Calculated properties

## cubic STO
PBEsol results
density: 5.187 g/cm³
nearest-neighbor distance averaged over all atoms: 2.105 Å
cell length a: 3.887 Å
average Ti-site bond length (6 nearest neighbors): 1.944 Å
lab value: density 5.123 g/cm³ (298 K), a = 3.905 Å

## NaLaIrO4 [I4mm]
PBE results
density: 7.336 g/cm³
nearest-neighbor distance averaged over all atoms: 2.082 Å
cell length a: 3.907 Å
cell length c: 12.40 Å
average Na-site bond length (9 nearest neighbors): 2.734 Å